Q: What does DD-PBE0 on r2SCAN geometries give for interstitial Li in amorphous Si4O5N2 (charge 0, mean over cells) (remark: not checked against measurements; a learned potential made the glass; charge or spin leaves the guest in some cells)?
A: The barrier to migrate 10 Å from its lowest site is 1.27 eV.

Task: estimate the r2SCAN on r2SCAN+rVV10 geometries result for a t-HfO2 (110) slab in vacuum (P42/nmc, 6 cation layers) (indexed on a 3.6 × 3.6 × 5.2 Å cell, with 2 × (O replaced by NH) on each face per 26 Å² cell) (remark: not checked against measurements).
Answer: energy of the crystal that it was cut from relative to the bulk monoclinic (P21/c) phase 147.5 meV per cation

Task: estimate the HSE06 ΔSCF on r2SCAN geometries result for an Ir(Si) center in alpha-quartz silica (charge +1, atom: Si with 4 O at 1.59 to 1.69 Å, 3.2 Å from the defect) (remark: such values missed their lab check; the frozen core may make Si's shifts 10 to 20% too large).
Answer: core-level Si 2p binding-energy shift (relative to the perfect crystal) 1.06 eV

Task: estimate the a mean-field microkinetic model on optB88-vdW//rev-vdW-DF2 (worse than guessing on published processes) result for the thermal ALD process for CoSi2 with Co(CH2CHCH2)(CO)3 as the first precursor and Si3H8 as the second reactant on Si-terminated CoSi2(111) (doses: 10 Pa for 2 s then 100 Pa for 10 s, with 5 s purges) (remark: this model missed its lab check; growth from the precursor alone may be false; the model has no sink for the precursor's carbon, so any that stays limits growth; self-limited growth, with solid C favoured).
Answer: net Co growth per cycle (300 °C) 0.76 atoms/nm² and net Si growth per cycle (300 °C) 1.5 atoms/nm²

Q: What does ωB97M-V/SMD//B3LYP-D4 give for aqueous-phase Si–H hydrolysis of SiH2F-H by H2O (3 further explicit waters, in pure water, associative path) (remark: this method missed its lab check)?
A: The Gibbs energy of the reactant complex relative to the separated reactants (25 °C) is 22.2 kJ/mol, the Gibbs energy of the first intermediate relative to the separated reactants (adduct, 25 °C) is 16.8 kJ/mol, the Gibbs energy of the second intermediate relative to the separated reactants (adduct, 25 °C) is 65.8 kJ/mol, the Gibbs energy of the third transition state relative to the separated reactants (Si-H breaks and H transfer, 25 °C) is 73.7 kJ/mol and the Gibbs energy of the product complex relative to the separated reactants (25 °C) is -69.6 kJ/mol.

Q: What does transition-state theory on r2SCAN+rVV10 give for the reaction Me* + H* → CH4 (ligand's removal by adsorbed hydrogen; following CH4 → Me* + H*) on clean Mo(110) (1.12 nm² cell) (remark: not checked against measurements; a higher saddle may lie on the way)?
A: The log10 of the rate constant of crossing the barrier in s⁻¹ (100 °C) is -7.8, the log10 of the rate constant of crossing the barrier in s⁻¹ (200 °C) is -3.2, the log10 of the rate constant of crossing the barrier in s⁻¹ (300 °C) is -0.2 and the log10 of the rate constant of crossing the barrier in s⁻¹ (400 °C) is 2.0.

Q: What does LAK on r2SCAN geometries give for an In atom (bonded to 5 O; 3.06 Å from the defect) at interstitial H (charge -1; as a hydroxyl; nearest metals Zn at 2.4 Å, In at 2.7 Å, In at 2.8 Å, Ga at 2.9 Å and In at 3.1 Å) in a-InGaZnO (In:Ga:Zn = 2:2:1) (remark: such values missed their lab check, which had only other elements; a learned potential made the glass; metals trap two of the electrons, and in HSE06 such forms are almost never as stable as charge +1; the sign means little, as η is near 1)?
A: The quadrupole coupling C_Q of ¹¹⁵In is 247 MHz.

Q: What does ωB97M-V//ωB97X-D3(BJ) give for the formation of ReCl4 and HCl from ReCl5 and a free H atom via gas-phase abstraction?
A: The Eckart tunneling factor at the highest transition state (100 °C) is 990, the Eckart tunneling factor at the highest transition state (200 °C) is 120, the Eckart tunneling factor at the highest transition state (300 °C) is 34 and the Eckart tunneling factor at the highest transition state (400 °C) is 15.

Q: What does DFT-HSE06 give for silicon dangling bond with two N neighbors and one O neighbor, near the interface between Si(001) and Si2N2O (3.5 Å into the amorphous Si2N2O from interface 1, total charge +1, reaction: among the atoms of Si-H + H on an anion, a step that breaks O-H and forms H-H) (remark: one path at one site in one model; the H2 is bound to the site; the end is hardly a minimum; not checked against measurements)?
A: The energy of the final state relative to the neutral dangling bond alone, H2 in the gas and a hole at the valence edge of Si is 0.03 eV.

Task: estimate the rev-vdW-DF2 result for the surface reaction NH2(ads) + O(ads) → NH(ads) + OH(ads) on Al/Co-terminated CoAl(110) (remark: this method missed its lab check; a lower minimum lies just before the saddle).
Answer: activation barrier from the separately adsorbed reactants 0.87 eV

Q: What does HSE06 on r2SCAN geometries give for a Ga atom (bonded to 4 O at 1.84 to 1.98 Å) in amorphous InGaZnO4 (cooled at 3 K/ps) (defect-free, quenched sample 7) (remark: such values missed their lab check; a learned potential made the glass)?
A: The quadrupole coupling C_Q of ⁷¹Ga is 15.9 MHz.

Task: estimate the r2SCAN+rVV10 result for monoclinic P21/c ZrO2 co-doped with Al (9.38%) and V (9.38%) on the cation sublattice (stress-free, one quasi-random Zr26Al3V3O64 cell).
Answer: density 5.493 g/cm³ and effective polar phonon frequency 340 cm-1

Task: estimate the DD-r2SCAN + one-dimensional multiphonon theory with HSE06 coupling result for Mn on Ga's site in wurtzite GaN (P63mc) (net spin 3 μB at charge +1 and 4 μB at charge 0) (remark: from an extrapolated curve; such values missed their lab check badly, and real capture can be far faster).
Answer: direct multiphonon capture cross-section at 300 K (hole capture at charge 0) 3.4e-15 cm²

Q: What does r2SCAN-D4//ωB97X-D3(BJ) give for gaseous MoBr3⁺ (triplet, cation of: molybdenum tribromide) (remark: the singlet is spin-contaminated, so the true gap may differ much)?
A: The electronic energy of the singlet relative to the triplet is 0.22 eV.

Task: estimate the DFT-r2SCAN result for an O atom (bonded to 2 In and 1 Ga; to 2 In and 2 Ga without the defect; 2.75 Å from the defect) at interstitial H (charge -1; as H on metal; nearest metals Ga at 1.6 Å, Ga at 2.9 Å, Ga at 3.1 Å, In at 3.2 Å and In at 3.2 Å) in a-InGaZnO (In:Ga:Zn = 1:4:1) (remark: such values missed their lab check; a learned potential made the glass; usually not the lowest form at this charge; includes a lasting rearrangement of the glass).
Answer: quadrupole coupling C_Q of ¹⁷O 5.81 MHz and field-gradient asymmetry η 0.13

Q: What does HSE06 on r2SCAN geometries give for a Ga atom (bonded to 4 O; 3.71 Å from the defect) at an O vacancy (charge +2; the missing O was bonded to 3 Ga; nearest metals Ga at 2.0 Å, Ga at 2.1 Å, Ga at 2.7 Å, Ga at 3.0 Å and Ga at 3.0 Å) in a-Ga2O3 (remark: such values missed their lab check; a learned potential made the glass)?
A: The quadrupole coupling C_Q of ⁷¹Ga is 17.3 MHz.

Q: What does ωB97M-V/SMD//B3LYP-D4 give for Ge cluster model GeH(GeH3)(OH)-GeH3 undergoing Ge-Ge oxidation by peroxyacetic acid in water (3 further explicit waters, etchant at 1 mol/L, multistep oxidation) (remark: this method missed its lab check; probably too high, as this functional overestimates saddles with a long O-O bond; ωB97M-V's barriers for Ge and SiGe are far above those from measured etch rates)?
A: The gas-phase electronic part of the Gibbs energy barrier at 25 °C is 61.2 kJ/mol, the continuum solvation part of the Gibbs energy barrier at 25 °C is -11.0 kJ/mol, the zero-point part of the Gibbs energy barrier at 25 °C is 2.6 kJ/mol, the thermal enthalpy part of the Gibbs energy barrier at 25 °C is 2.7 kJ/mol and the entropic (-TΔS) part of the Gibbs energy barrier at 25 °C is 50.8 kJ/mol.

Task: estimate the transition-state theory on RPBE result for an isolated Co adatom on Co(0001) with in-surface Ag at a concentration of 1/4 ML (remark: not checked against measurements; the added element's arrangement is assumed).
Answer: rate per path of hopping in the easiest direction (25 °C) 0.0012 s⁻¹, rate per path of hopping in the easiest direction (100 °C) 1.7 s⁻¹, rate per path of hopping in the easiest direction (250 °C) 6500 s⁻¹ and rate per path of hopping in the easiest direction (400 °C) 630000 s⁻¹

Task: estimate the ωB97M-V/C-PCM//B3LYP-D4 result for aqueous Si–N bond cleavage by HF at a Si(OH)-NH corner site of the Si4(NH)6 cage model of silicon nitride (other corners H-terminated) (3 further explicit waters, etchant at 1 mol/L, associative path) (remark: this method missed its lab check; the change with temperature is unreliable; ωB97M-V's Si-N barriers are far below those from measured etch rates).
Answer: log10 of the Eyring rate per bond in s⁻¹ (80 °C, 1 mol/L of etchant) 8.0

Task: estimate the PBE0-D3(BJ)//ωB97X-D3(BJ) result for the gas-phase dissociative ionization e⁻ + Ir(C5Me5)(cod) → Ir(cod) + C5Me5⁺ + 2 e⁻ (cod: 1,5-cyclooctadiene) (remark: not checked against measurements).
Answer: thermochemical threshold energy at 0 K 11.68 eV

Q: What does HSE06 on r2SCAN geometries give for GaAs (F-43m) with Si on 3.12% of the As sites (6.9×10²⁰ cm⁻³) (periodic array of neutral dopants, at the undoped r2SCAN lattice, no spin-orbit coupling) (remark: this method missed its lab check)?
A: The theoretical change in the band gap (undoped host with as many holes in jellium) is -0.017 eV, the rise of the absorption edge (undoped host with as many holes in jellium) is 0.424 eV, the optical effective mass (undoped host with as many holes in jellium) is 0.401 m_e and the unscreened plasma energy (undoped host with as many holes in jellium) is 1.54 eV.

Task: estimate the scalar-relativistic PBE0 result for a free pair of neutral helium and technetium atoms (lowest electronic state found, head-on collision, by centre-of-mass energy) (remark: not checked against measurements).
Answer: distance of closest approach (at 1000 eV) 0.2652 Å and distance of closest approach (at 3000 eV) 0.1491 Å

Task: estimate the ωB97X-D3(BJ) result for the gas-phase oxidative addition Ru(C6H6) + CH3CH2I → Ru(C2H5)(C6H6)I.
Answer: C-I distance (broken bond, in the product) 3.28 Å, C-I Mayer bond order (broken bond, in the product) 0.00, Ru-C distance (new bond in the product) 2.05 Å, Ru-C Mayer bond order (new bond in the product) 0.90, Ru-I distance (new bond in the product) 2.66 Å and Ru-I Mayer bond order (new bond in the product) 0.85

Q: What does optB88-vdW//rev-vdW-DF2 give for the reaction CCN* → C2* + N* on Si-terminated NiSi2(111) (remark: the same calculation in rev-vdW-DF2 missed its lab check; the surface itself rearranges; a much lower path may exist)?
A: The activation barrier from the adsorbed reactant is 1.99 eV.

Q: What does r2SCAN+rVV10 give for HfO2 with the monoclinic P21/c structure and 12.5% cationic substitution by Ce (stress-free, one quasi-random Hf28Ce4O64 cell)?
A: The monoclinic angle is 99.0 degrees and the volume per cation site is 35.36 Å³.

Task: estimate the DFT-PBEsol result for polar orthorhombic (Pca21) ZrO2 with N on 3.12% of the anion sites and F on 3.12% of the anion sites (stress-free, Zr32O60N2F2 cell) (remark: not checked against measurements).
Answer: Hill bulk modulus 210 GPa and Hill shear modulus 102 GPa

Task: estimate the DFT-r2SCAN result for Ta at the Σ11 (113)[1-10] symmetric tilt grain boundary of fcc Ir (one solute atom per 0.86 nm²) (remark: not checked against measurements).
Answer: free-surface segregation energy from a substitutional site in bulk Ir (negative if bound) (solute at its most stable site on either fracture surface) -0.03 eV

Task: estimate the PBE0-D3(BJ) on r2SCAN+rVV10 geometries result for the reaction Si-N + H2 → Si-H + H-N of one molecule with one Si-N bond in amorphous SiOCN with 11% H (modelled as Si40O40N18C10H14) (at one 1.71 Å bond picked as typical, with the attacked Si bonded to 1 O and 3 N, and the leaving N to 3 Si at angles of 117° and 135° to the bond) (remark: the same calculation in r2SCAN+rVV10 missed its lab check on reaction energies; the glass is a bond-switching model; the attacked bond doesn't fully break).
Answer: reaction energy (from the free gas and the empty glass, negative if favourable) 1.93 eV

Q: What does transition-state theory on r2SCAN+rVV10 give for the reaction Ru(dmbd)(CO)3 → Ru(dmbd)(CO)2* + CO (Ru(dmbd)(CO)3 = tricarbonyl(2,3-dimethylbutadiene)ruthenium) on hydroxylated monoclinic ZrO2(-111), with 4.5 bridging OH per nm² (1.33 nm² cell, gas at 10 Pa) (remark: this method missed its lab check on sticking probabilities)?
A: The log10 of the net rate per site in s⁻¹, ignoring competing reactions (150 °C) is -8.2, the log10 of the net rate per site in s⁻¹, ignoring competing reactions (250 °C) is -7.0, the log10 of the net rate per site in s⁻¹, ignoring competing reactions (350 °C) is -6.2 and the log10 of the net rate per site in s⁻¹, ignoring competing reactions (450 °C) is -5.6.

Q: What does HSE06-D3(BJ) on r2SCAN+rVV10 geometries give for a bilayer of H-WSTe (Te-W-S from the bottom) on MoSe2 in AbA AcA stacking (sites lettered from the bottom, anions in capitals, strained to a common lattice) (remark: not checked against measurements)?
A: The electrostatic potential step (vacuum above minus below) is -1451.8 mV.

Task: estimate the PBEsol ΔSCF on r2SCAN+rVV10 geometries result for a C atom (in C8H10O2Ru; bonded to 3 H and C; one of 2 alike) of the adsorbed product of the step Ru(dmbd)(CO)3 → Ru(dmbd)(CO)2* + CO* (dmbd = 2,3-dimethylbutadiene) on clean Pt(111) (coverage 0.94 per nm²) (remark: its lab check passed, but had no case like this; the program warned about the relaxation's electronic state; the product may have lower forms).
Answer: core-level C 1s binding energy (from the Fermi level, calibrated to one measured line) 284.04 eV

Task: estimate the DFT-r2SCAN result for an O atom (bonded to 3 In and 1 Zn; 3.55 Å from the defect) at interstitial H (charge -1; as a hydroxyl; nearest metals Zn at 2.3 Å, In at 2.5 Å, In at 2.8 Å, Zn at 2.8 Å and Ga at 3.1 Å) in a-InGaZnO (In:Ga:Zn = 1:1:2) (remark: such values missed their lab check; a learned potential made the glass; it may ionize in a larger cell; metals trap two of the electrons, and in HSE06 such forms are almost never as stable as charge +1; includes a lasting rearrangement of the glass).
Answer: quadrupole coupling C_Q of ¹⁷O 2.78 MHz and field-gradient asymmetry η 0.58